Calculated properties

Formula	System	Method	Remark	Length of the new Ge-Cl bond in the product [Å]
Si0.5Ge0.5(100)-(2×1), with one H on each dimer atom	reaction Ge-H* + SiH3Cl → Ge-Cl* + SiH4, 1.22 nm² cell	r2SCAN+rVV10	one random arrangement of the alloy	2.19